Calculated properties

1. a-SiO2 (4.1 OH/nm²), reaction [C4H12NSi]* + Mo(CO)6 → [C4H12NSi]Mo(CO)5* + CO at a full inhibitor layer of bis(dimethylamino)dimethylsilane (bound by SiMe2(NMe2)2 + H* → SiC4H12N* + C2H7N; 2.1 per nm²), 1.45 nm² of surface per supercell: optB88-vdW//r2SCAN+rVV10 (remark: not checked against measurements; one patch of a glass that a learned potential made; the slab has a lower form) transition-state energy referenced to the reactants at infinite separation 0.89 eV, activation energy Ea referenced to the adsorbed state 1.66 eV, reaction energy to the adsorbed products, relative to the separated reactants 0.21 eV, ΔE_rxn (separated reactants → separated products) 0.23 eV
2. decomposition of surface-bound HCOOH to surface-bound HCOO and H on Rh(111) with 9.9 coadsorbed CO per nm², slab area 1.01 × 10⁻¹⁴ cm² per cell: harmonic transition-state theory on RPBE//rev-vdW-DF2 (remark: the barrier may be too high, as the path starts above the reactants' lowest state; the reactant is unbound in this method, so this means little) log10 of the rate constant of the forward reaction in s⁻¹ at 200 °C 2.3, log10 of the rate constant of the forward reaction in s⁻¹ at 300 °C 4.1, log10 of the rate constant of the forward reaction in s⁻¹ at 400 °C 5.4
3. RhSi (Pnma): r2SCAN+SOC (remark: not checked against measurements) a-axis ρ₀λ figure of merit in the constant-mean-free-path approximation 110 ×10⁻¹⁶ Ω m², product of bulk resistivity and electron mean free path for current along b, with constant mean free path 16.3 ×10⁻¹⁶ Ω m², resistivity–mean free path product for transport along c, constant-λ approximation 31.5 ×10⁻¹⁶ Ω m², product of bulk resistivity and electron mean free path, averaged over current directions, with constant mean free path 29.4 ×10⁻¹⁶ Ω m²
4. anatase TiO2 with 1 Be for Ti and 2 F for O in 16 formula units, lowest arrangement found, stress-free, space group P1: r2SCAN+rVV10 (remark: not checked against measurements) average bond length at the Be sites 1.569 angstrom, shortest Be–ligand distance 1.552 angstrom, CN_eff(Be) 3, maximum displacement of beryllium atoms from their ideal sites 0.74 angstrom, average bond length at the Ti sites 1.941 angstrom, shortest Ti–ligand distance 1.802 angstrom
5. amorphous InGaZnO4 of low density (4.75 g/cm³), O atom (bonded to 1 In, 2 Ga and 1 Zn; to 1 In and 2 Ga without the defect; 3.13 Å from the defect) at interstitial H (charge +1; as a hydroxyl; nearest metals Ga at 2.2 Å, Zn at 2.3 Å, Zn at 2.4 Å, In at 3.1 Å and Ga at 3.1 Å): LAK on r2SCAN geometries (remark: such values missed their lab check; a learned potential made the glass; includes a lasting rearrangement of the glass) ¹⁷O quadrupolar coupling constant C_Q -3.22 MHz
6. YNi4Si (Cmmm, no. 65), crystal structure from r2SCAN, cell edges c, a, b in order of increasing length: LAK G/A (ballistic) across (001) 0.669 ×10¹⁵ S/m², G/A (ballistic) across (100) 0.573 ×10¹⁵ S/m², G/A (ballistic) across (010) 0.725 ×10¹⁵ S/m², G/A (ballistic) across (110) 0.605 ×10¹⁵ S/m², G/A (ballistic) across (101) 0.635 ×10¹⁵ S/m², G/A (ballistic) across (011) 0.709 ×10¹⁵ S/m²
7. the aqueous oxidation of the Ge-H bond of Ge(GeH3)(OH)2-H (a cluster model of germanium) by HO2⁻, 3 further explicit waters, etchant at 1 mol/L, multistep oxidation: r2SCAN-D4/SMD//B3LYP-D4 (remark: this method missed its lab check) ΔGRC relative to isolated reactants (T = 25 °C) 1.2 kJ/mol, ΔG_TS1 referenced to the separate reactants (Ge–O bond making and H transfer, T = 25 °C) 17.7 kJ/mol, Gibbs free energy change for forming the intermediate adduct from the separated reactants at 25 °C 12.2 kJ/mol, Gibbs free energy change from the free reactants to the second transition state (H–O bond forms as the Ge–H and O–O bonds break) at 25 °C 58.5 kJ/mol, Gibbs free energy change from the separated reactants to the product complex at 25 °C -375.7 kJ/mol
8. oxygen vacancy near the a-HfO2/a-In3GaZn2O8 interface, 1.2 Å into the amorphous In3GaZn2O8 from interface 1, total charge +2, reaction: H in the O vacancy + H on a nearby anion → the vacancy + H2: HSE06 (remark: one path at one site in one model; the H2 is bound to the site; not checked against measurements) forward activation energy 2.57 eV
9. substitutional hydrogen on an oxygen site, H_O, in amorphous indium gallium zinc oxide (In:Ga:Zn = 3:1:2), Fermi level at the conduction-band minimum, relative to ½O2 and ½H2: HSE06 (remark: a learned potential made the glass; not checked against measurements; some of its traps are shallow in r2SCAN, and may ionise in a larger cell) formation energy standard deviation among defect sites, charge -1 0.55 eV
10. dissociation of adsorbed NHNH into adsorbed NHN and H on Ru(0001): rev-vdW-DF2 (remark: this method missed its lab check) forward barrier Ea,fwd, referenced to the adsorbed reactant 1.04 eV, TS energy vs. gas-phase reactant -1.58 eV
11. wurtzite AlN with Ca on 25% of the cation sites and Si on 25% of the cation sites, stress-free, one quasi-random Al24Ca12Si12N48 cell, uniform polarization reversal through the layered hexagonal structure: r2SCAN+rVV10 mean anion displacement relative to the cations 1.138 angstrom, anion effective charge Z_eff averaged over its displacement -3.04 e
12. amorphous In-Ga-Zn oxide (In:Ga:Zn = 2:1:1), Zn atom (bonded to 4 O; to 5 O without the defect; 3.09 Å from the defect) at an O vacancy (charge +2; the missing O was bonded to 1 In, 2 Ga and 1 Zn; nearest metals Ga at 2.1 Å, Ga at 2.2 Å, In at 2.7 Å, Ga at 3.0 Å and Zn at 3.1 Å): HSE06 on r2SCAN geometries (remark: such values missed their lab check; a learned potential made the glass; includes a lasting rearrangement of the glass) ⁶⁷Zn quadrupolar coupling constant C_Q 27.4 MHz
13. Ta2N (P-31m, no. 162), Ta vacancy hopping, matrix self-diffusion: r²SCAN ground-state relaxation volume -3.9 Å3, transition-state relaxation volume -0.6 Å3
14. CH2 adsorbate on the silicon-terminated (111) face of TiSi2 in the C54 structure: r2SCAN+rVV10//rev-vdW-DF2 (remark: the same calculation in rev-vdW-DF2 missed its lab check) ΔEf [CH4(g)/H2(g) reference] 0.96 eV
15. CaTiO3 (perovskite, 8 f.u. cell, 1 Y in place of Ca, 1 Al in place of Ti), one SQS supercell relaxed to zero stress, P1 symmetry, apc ≤ bpc ≤ cpc, monodomain, fixed-strain response at T = 0 K: LDA (remark: the same calculation in r2SCAN+rVV10 missed its lab check; the cell is polar, so this may be a frozen ferroelectric's response; r2SCAN+rVV10 overestimates undoped CaTiO3's permittivity) dielectric constant along a between fields of ±1 MV/cm 83.8, P(1 MV/cm) − P(0) along a in the stiffer sense 7.28 μC/cm², a-axis stored energy density U at 1 MV/cm for the stiffer polarity 3.42 J/cm³, dielectric polarisation induced along a by a 1 MV cm⁻¹ field in the higher-permittivity sense 7.38 μC/cm², energy stored per unit volume at 1 MV/cm along a, in the more easily polarised sense 3.48 J/cm³
16. m-phase HfO2 with P21/c symmetry, εxx = εyy = -1% referred to the polar phase's (011) plane, this phase's own lowest-energy orientation: r2SCAN+rVV10 (remark: not checked against measurements) one third of the trace of the static dielectric tensor at fixed strain 20.7, static permittivity normal to the film (at fixed strain, with its long axis at about 45° to the film's normal, its twofold axis in the film's plane and the normal within its acute angle) 17.4, average ion-clamped dielectric constant ε∞ 4.57, smallest principal value of εr^S (static) 15.2, intermediate principal static dielectric constant at constant strain 21.5, largest principal static εr at constant strain 25.5
17. AlH(CH3)Cl adsorbed on Al/Sc-terminated Al3Sc(111): rev-vdW-DF2 (remark: some starts fell apart, so it may be short-lived) vibrational zero-point energy change accompanying adsorption 0.03 eV, Δφ on adsorption at 1.16 nm² per adsorbate 0.03 eV, highest unscaled harmonic adsorbate frequency ω_max 3018 1/cm
18. GaN (P63mc), Ge on Ga's site at the I2 stacking fault on (0001), charge +1: HSE06 on r2SCAN geometries (remark: not checked against measurements) dopant segregation energy at the site closest to the fault plane, taken from the side of the polar fault with the lower dopant energy, negative values meaning segregation is favored 0.098 eV, minimum segregation energy over sites near the planar fault, for the side of the polar fault on which the defect has the lower energy, negative if bound to the fault -0.005 eV
19. amorphous multicomponent oxide with In, Ga and Zn cations in a mole ratio of 1:2:1, O atom (bonded to 4 Zn; to 3 Zn without the defect; 2.49 Å from the defect) at interstitial H (charge -1; as H on metal; nearest metals Zn at 1.8 Å, In at 1.9 Å, Zn at 2.8 Å, Ga at 3.0 Å and Zn at 3.2 Å): LAK on r2SCAN geometries (remark: such values missed their lab check; a learned potential made the glass; usually not the lowest form at this charge; includes a lasting rearrangement of the glass) ¹⁷O quadrupolar coupling constant C_Q 1.93 MHz
20. a C vacancy near the interface of SiO2 on 4H-SiC(11-20), 2.2 Å into the 4H-SiC from interface 2, at a site bonded to 4 Si, Fermi level at the VBM of 4H-SiC, against graphite: r²SCAN (remark: one site in one model; not checked against measurements) E^f (q = -2) 7.48 eV
21. SiC (F-43m, no. 216), stretched along [100], otherwise unconstrained: r²SCAN d_min(Si–C) at peak stress (neighbor pairs of the unstrained lattice) 2.12 angstrom, maximum Si–C bond length at peak stress (bonds as defined in the unstrained crystal) 2.12 angstrom
22. gas-phase dissociation HfCl4(OMe2)⁺ → HfCl4 + Me2O⁺: ωB97M-V//ωB97X-D3(BJ) (remark: not checked against measurements) dissociation energy (T = 0 K) 0.69 eV
23. ZrO2, tetragonal, S.G. P42/nmc, cation sites 12.5% In and 12.5% Ta, cell and ions relaxed to zero stress, single Zr24In4Ta4O64 SQS cell: HSE06 (remark: the same calculation in r2SCAN+rVV10 missed its lab check; the tetragonal cell is distorted, and is tetragonal only on average) one third of the trace of the static dielectric tensor at fixed strain 47.9, smallest principal value of εr^S (static) 18.4, intermediate principal static dielectric constant at constant strain 52.3, largest principal static εr at constant strain 72.9
24. amorphous Si2N2O with 1.7 NH2, 3.4 OH and 3.4 NH per nm², HfCl4 adsorbed, 1.18 nm² cell: optB88-vdW//r2SCAN+rVV10 (remark: not checked against measurements; includes a surface proton's move; one patch of a glass that a learned potential made; the slab has a lower form) molecular ΔE_ads (negative for binding) -1.88 eV
25. single adatom of Cu on the Ir(111) substrate capped with one pseudomorphic Ru layer: r2SCAN+rVV10 (remark: not checked against measurements; the program warned about an electronic state; the added element's arrangement is assumed) lowest hopping diffusion barrier 0.143 eV
26. Cu (Fm-3m, no. 225), ruthenium on the copper sublattice at the γus configuration for (111) slip by 1/6[11-2]: RPBE on r2SCAN geometries (remark: not checked against measurements) E_seg at the site nearest the fault plane, negative for binding 0.029 eV, segregation energy at the lowest-energy site near the fault (negative = bound) -0.006 eV
27. amorphous multicomponent oxide with In, Ga and Zn cations in a mole ratio of 1:3:6, O atom (bonded to 2 In and 1 Zn; 3.96 Å from the defect) at an O vacancy holding two H (charge +2; as one H on metal and a hydroxyl; the missing O was bonded to 1 In, 1 Ga and 1 Zn; nearest metals Ga at 2.1 Å, Zn at 2.5 Å, In at 2.7 Å, Zn at 3.3 Å and Ga at 3.5 Å): HSE06 on r2SCAN geometries (remark: such values missed their lab check; a learned potential made the glass) ¹⁷O quadrupolar coupling constant C_Q 5.17 MHz
28. beta-Si3N4, P replacing Si paired with P replacing Si (PSi–PSi), most stable configuration of each charge state: HSE06 (remark: not checked against measurements) Ω_rel at q = 0 -1.5 Å3, formation energy sensitivity to equibiaxial tensile strain in the (001) plane for the defect with charge 0, ∂E_form/∂ε -88 meV/%, strain derivative of the defect formation energy for uniaxial stress along [100] (tensile strain positive), charge state 0, minimum over defect orientations -52 meV/%, strain derivative of the defect formation energy for uniaxial stress along [100] (tensile strain positive), charge state 0, maximum over defect orientations 13 meV/%
29. the gas-phase dissociation Co(CO)3 → Co(CO)2 + CO: PBE0-D3(BJ)//ωB97X-D3(BJ) (remark: not checked against measurements; the double hybrid and the other functionals disagree) BDE at 0 K 1.42 eV
30. non-crystalline In-Zn oxide of metal composition In:Zn = 1:5, O atom (bonded to 4 Zn; 3.74 Å from the defect) at interstitial H (charge -1; as a hydroxyl; nearest metals Zn at 2.3 Å, Zn at 2.3 Å, In at 2.5 Å, Zn at 2.6 Å and Zn at 2.6 Å): LAK on r2SCAN geometries (remark: such values missed their lab check; a learned potential made the glass; it may ionize in a larger cell; metals trap two of the electrons, and in HSE06 such forms are almost never as stable as charge +1; includes a lasting rearrangement of the glass) ¹⁷O quadrupolar coupling constant C_Q -2.21 MHz
31. bare (0001)-oriented slab of hexagonal La2O3, C atom (in C2H6N; bonded to 3 H and N, and to La of the surface; C-N 1.45 Å, C-surface La 3.11 Å) of the adsorbed product of the step Hf(NMe2)4 → Hf(NMe2)3* + NMe2*, surface concentration Γ = 0.83 nm⁻²: r2SCAN ΔSCF on r2SCAN+rVV10 geometries (remark: not checked against measurements; the product may have lower forms) initial-state (IS) shift of the C 1s core-electron binding energy from that of C attached to 3 H and N in gaseous Hf[N(CH₃)₂]₄ 0.63 eV
32. gaseous Zr(OMe)4(NH3): PBE0-D3(BJ) electric dipole moment 1.68 D, energy of the highest-lying occupied molecular orbital -7.11 eV, calculated E_LUMO − E_HOMO 6.71 eV, E_ZPE 531.8 kJ/mol, standard entropy S° at 298 K 598 J/(mol K), strongest infrared absorption peak, harmonic wavenumber 1190 1/cm